{"compound": "3C-SiC", "space_group": "F-43m", "system": "N on C's site, charge +1, no free-carrier scattering", "method": "HSE06 (partly with r2SCAN force constants) + T-matrix and Boltzmann transport", "remark": "the same calculation in r2SCAN missed its lab check on dopants that give free carriers; the defect's scattering is probably a little low; the change in the bonds probably reaches beyond the atoms calculated", "k_L (300 K, defect conc. 1e17 cm⁻³) [W/mK]": 541, "phonon heat conductivity for 1 × 10¹⁸ defects per cubic centimetre at room temperature [W/mK]": 541, "lattice thermal conductivity at room temperature for a defect concentration of 1 × 10¹⁹ cm⁻³ [W/mK]": 539, "κ_latt(300 K) at a defect concentration of 1×10²⁰ cm⁻³ [W/mK]": 519, "300 K lattice thermal conductivity at a defect density of 1E21 cm-3 [W/mK]": 418}